Calculated properties

At the GFN1-xTB (tight binding) level, Sn5Ge2Si3 (R3m) (-1.5% uniaxial strain along [0001]) shows an E_strain of 1.344 meV per atom and a uniaxial stress (+ tensile, − compressive) of -1.001 GPa.
According to PBEsol, a sheet of C (-1% uniaxial strain in its plane, at right angles to a shortest lattice vector) has an E_strain of 3.429 meV per atom and a σ_2D (uniaxial, tensile positive) of -3.545 N/m.
At the MACE-MPA-0+D3(BJ) (machine-learned potential) level, zirconium diselenide (P-3m1) (+2% [1-100] uniaxial strain) shows an E_strain of 3.079 meV per atom and a uniaxial stress (+ tensile, − compressive) of 1.982 GPa.
According to PET-OMAD-S (machine-learned potential), silicon carbide (I-4m2) ((001) biaxial strain, ε = +1%) has an E_strain of 1.376 meV per atom and a mean in-plane stress σ_∥ (positive = tensile) of 1.993 GPa.
At the PET-OMat-S (machine-learned potential) level, Ge1 Mo1 Si7 W3 (Pm) ((010) biaxial strain, ε = -2%) shows an E_strain of 19.38 meV per atom and a mean in-plane stress σ_∥ (positive = tensile) of -11.69 GPa.
According to PET-MAD-S 1.6 (machine-learned potential), Cl6 Cs2 Li1 Sc1 (R-3m) ((10-10) biaxial strain, ε = +1.2%) has an E_strain of 1.012 meV per atom and a mean in-plane stress σ_∥ (positive = tensile) of 0.480 GPa.
According to PET-MAD-S 1.6 (machine-learned potential), Z-phase NbCrN ((001) biaxial strain, ε = -0.5%) has an E_strain of 1.261 meV per atom and a mean in-plane stress σ_∥ (positive = tensile) of -3.648 GPa.
According to PET-OMat-S (machine-learned potential), hexagonal Laves phase NbFe2 ((0001) biaxial strain, ε = +2%) has an E_strain of 6.711 meV per atom and a mean in-plane stress σ_∥ (positive = tensile) of 4.234 GPa.
According to PET-OMAD-S (machine-learned potential), Se2 Te2 Ti5 (C2/m) ((100) biaxial strain, ε = -2.4%) has an E_strain of 9.699 meV per atom and a mean in-plane stress σ_∥ (positive = tensile) of -3.622 GPa.
At the PBEsol level, C40 tungsten disilicide ((11-20) biaxial strain, ε = +1%) shows an E_strain of 4.226 meV per atom and a mean in-plane stress σ_∥ (positive = tensile) of 5.071 GPa.
According to PBE, Ge15 Si1 (P3m1) ((0001) biaxial strain, ε = -2.4%) (remark: doubtful) has an E_strain of 13.56 meV per atom.
According to PBEsol, Cd2SeTe (P3m1) (+1.5% biaxial strain in the (0001) plane) has an E_strain of 3.078 meV per atom and a mean in-plane stress σ_∥ (positive = tensile) of 1.129 GPa.
According to PET-MAD-S 1.6+D3(BJ) (machine-learned potential), Ag1 Ba1 Ge1 Li1 Se4 (I-4) (+3% [001] uniaxial strain) has an E_strain of 2.165 meV per atom and a uniaxial stress (+ tensile, − compressive) of 0.857 GPa.
According to r2SCAN, L12 PtAu3 (Pm-3m) (-1% [111] uniaxial strain) has an E_strain of 0.554 meV per atom and a uniaxial stress (+ tensile, − compressive) of -0.931 GPa.
At the PET-OMat-S (machine-learned potential) level, Co1 Fe2 Ni1 (P4/mmm) ((100) biaxial strain, ε = -1%) shows an E_strain of 0.243 meV per atom and a mean in-plane stress σ_∥ (positive = tensile) of -0.357 GPa.
At the MACE-MPA-0 (machine-learned potential) level, Ba4 Hf3 O10 S2 Zr1 (P4mm) ((001) biaxial strain, ε = -1%) shows an E_strain of 2.946 meV per atom and a mean in-plane stress σ_∥ (positive = tensile) of -2.828 GPa.
At the Tersoff (force field) level, Ge1 Si2 (P-3m1) ((0001) biaxial strain, ε = +1.2%) shows an E_strain of 3.778 meV per atom and a mean in-plane stress σ_∥ (positive = tensile) of 2.378 GPa.
According to MACE-MPA-0 (machine-learned potential), Rh2O3(II)-type indium(III) oxide ((001) biaxial strain, ε = +1%) has an E_strain of 2.100 meV per atom and a mean in-plane stress σ_∥ (positive = tensile) of 2.593 GPa.
At the PET-OMat-S (machine-learned potential) level, sodium chromite (C2/m) ((001) biaxial strain, ε = +1.5%) shows an E_strain of 4.901 meV per atom and a mean in-plane stress σ_∥ (positive = tensile) of 4.790 GPa.
At the PET-OMat-S (machine-learned potential) level, As1 Ga3 In1 P3 (Cm) ((001) biaxial strain, ε = -2%) shows an E_strain of 7.235 meV per atom and a mean in-plane stress σ_∥ (positive = tensile) of -2.610 GPa.
According to rigid-ion Morse (force field), BST50 (Fm-3m) (+1% [110] uniaxial strain) has an E_strain of 0.921 meV per atom and a uniaxial stress (+ tensile, − compressive) of 2.352 GPa.
At the PBEsol level, As2 In7 P5 (R3m) (+2.4% [0001] uniaxial strain) shows an E_strain of 4.653 meV per atom and a uniaxial stress (+ tensile, − compressive) of 2.410 GPa.
According to MACE-MPA-0 (machine-learned potential), Au1 Pd1 Sn8 (C222) ((001) biaxial strain, ε_∥ = +1.5%, ε_⊥ = 0) has an E_strain of 4.013 meV per atom and a mean in-plane stress σ_∥ (positive = tensile) of 1.615 GPa.
At the Stillinger-Weber (force field) level, Hg1 S2 Zn1 (P3m1) ((10-10) biaxial strain, ε_∥ = +1%, ε_⊥ = 0) shows an E_strain of 2.569 meV per atom and a mean in-plane stress σ_∥ (positive = tensile) of 1.778 GPa.
According to PBEsol, Ge2 Hf1 O8 Zr1 (I-4) ((100) biaxial strain, ε = +0.75%) has an E_strain of 1.334 meV per atom and a mean in-plane stress σ_∥ (positive = tensile) of 2.768 GPa.
According to LDA, AgTe3 (Im-3m) (-0.75% uniaxial strain along [111]) has an E_strain of 0.198 meV per atom and a uniaxial stress (+ tensile, − compressive) of -0.304 GPa.
According to PBEsol, Hf2 S7 Se1 Sn2 (Cm) ((001) biaxial strain, ε = +1%) has an E_strain of 1.239 meV per atom and a mean in-plane stress σ_∥ (positive = tensile) of 0.924 GPa.
At the PBE level, Na12Au2CuAgO8 (Amm2) (-2% biaxial strain in the (001) plane) shows an E_strain of 4.251 meV per atom and a mean in-plane stress σ_∥ (positive = tensile) of -1.940 GPa.
At the PBE+D3 level, C6 Si5 Sn1 (P3m1) ((0001) biaxial strain, ε = +2.4%) (remark: doubtful: it includes the strain energy of another functional's geometry) shows an E_strain of 22.37 meV per atom.
At the MACE-MPA-0 (machine-learned potential) level, Ru2 Ta1 Ti1 (P4/mmm) ((100) biaxial strain, ε = -3%) shows an E_strain of 20.48 meV per atom and a mean in-plane stress σ_∥ (positive = tensile) of -6.909 GPa.
At the PBE level, a sheet of GeSb2Te4 (-0.75% biaxial strain in its plane) shows an E_strain of 1.063 meV per atom and an average in-plane stress σ_2D (+ tensile, − compressive) of -0.842 N/m.
At the PET-OMat-S (machine-learned potential) level, pyrophanite (MnTiO3) (R-3) (-3% biaxial strain in the (0001) plane) shows an E_strain of 22.66 meV per atom and a mean in-plane stress σ_∥ (positive = tensile) of -10.97 GPa.